DFT results

## Ga7P4As3 in R3m, in the unit cell of Al7P4As3
PBEsol results
lowest optical-branch frequency at the BZ center (negative for an imaginary mode): 38.80 1/cm